Simulation summary

compound & space group & system & method & remark & result \\
\hline
bare (010) face of beta-Ga$_{2}$O$_{3}$ & - & Al atom (in C4H10AlO; bonded to C and O, and to 3 O of the surface) of reacted AlMe2(OiPr) (split into C4H10AlO (on Ga and O) and CH3 (on Ga)), adsorbate coverage of 0.73 per nm² & HSE06 ΔSCF on r²SCAN+rVV10 geometries & not checked against measurements; the surface is metastable, as it has a lower form; other products may be lower & core-level Al 2p3/2 binding-energy shift (relative to Al bonded to O and 2 C in gaseous AlMe2(OiPr)) -0.43 eV \\
interstitial H near the interface of Al2O3 on Si(001) & - & 1.0 Å into the amorphous Al2O3 from interface 2, the lower (001) face of Si against Al2O3, bonded to 1 O at charge +1, bonded to 1 Si at charge -1, Fermi level at the VBM of Si, against H2 molecules & r2SCAN meta-GGA & one site in one model; not checked against measurements & formation energy (charge +1) -0.28 eV \\
niobium trialuminide & I4/mmm & D022 structure, shear on the (110) plane in the [1$\bar{1}$1] direction, remaining stresses relaxed to zero & r2SCAN meta-GGA & - & true shear stress (at 21% shear strain) 16.3 GPa; true shear stress (at 23.3% shear strain) 16.6 GPa; true shear stress (at 24.5% shear strain) 16.6 GPa; true shear stress (at 26.2% shear strain) 16.1 GPa; true shear stress (at 28% shear strain) 14.5 GPa \\
osmium monosilicide & Pm$\bar{3}$m & unsupported nanowire of diameter 0.87 nm with its axis along [111], made, modeled as a periodic Os$_{12}$Si$_{12}$ cell of 24 atoms & PBEsol on rescaled r²SCAN geometries & not checked against measurements & excess energy over the bulk crystal (0 K) 0.935 eV/atom; excess energy per nominal surface area (0 K) 2.58 J/m² \\
amorphous indium gallium zinc oxide with an atomic ratio of In:Ga:Zn = 2:3:1 & - & Zn atom (bonded to 4 O; 4.00 Å from the defect) at interstitial H (charge -1; as H on metal; nearest metals Ga at 1.6 Å, Ga at 2.3 Å, Ga at 2.5 Å, Ga at 2.7 Å and Ga at 3.0 Å) & LAK on r²SCAN geometries & such values missed their lab check; a learned potential made the glass; usually not the lowest form at this charge & quadrupole coupling C_Q of ⁶⁷Zn 21.0 MHz \\
wurtzite aluminum nitride & P6$_{3}$mc & C$_\text{N}$–Y$_\text{Al}$ center, charge 0, spin 1/2, about C3v symmetry, nucleus: Al with 4 N at 1.88 to 1.89 Å, 4.19 Å from the atom with the most spin, mean of 6 alike & DD-PBE0 on HSE06 geometries & - & quadrupole coupling eQVzz/h of ²⁷Al 1.17 MHz; net spin on the atom (in its Voronoi cell) 0.002 electrons \\
surface step Co(CO)$_{3}$(NO)(ads) → Co(CO)$_{3}$(ads) + NO(ads) on Co/Si-terminated CoSi(100) with a preadsorbed H coverage of 12.8 nm⁻² & - & A = 1.17 nm² & r²SCAN+rVV10//rev-vdW-DF2 & the same calculation in rev-vdW-DF2 missed its lab check on clean surfaces' barriers; the layer rearranges into a higher form than its reference, and a lower one may exist; only an estimate, as no saddle converged; the slab's lower magnetic state isn't used; further bonds break past the saddle & energy of the transition state relative to the gas-phase reactant -0.14 eV \\
amorphous In-Zn oxide (In:Zn = 1:1) & - & O atom (bonded to 1 In and 2 Zn; 2.53 Å from the defect) at an O vacancy with one H 2.0 Å away (charge -1; as H on metal; the missing O was bonded to 1 In and 3 Zn; the metals nearest to the vacant site are In at 1.6 Å, Zn at 1.9 Å, Zn at 2.1 Å, Zn at 2.6 Å and Zn at 3.3 Å) & r2SCAN meta-GGA & not checked against measurements; a learned potential made the glass; it may ionize in a larger cell; metals trap two of the electrons, and in HSE06 such forms are almost never as stable as charge +1; without the cell's charged background, about 0.2 eV higher per unit of positive charge; with the core hole its sign may differ & initial-state O 1s binding-energy shift (relative to its element's mean in the defect-free film) -0.36 eV; initial-state O 1s binding-energy shift (relative to the same atom without the defect) 0.14 eV \\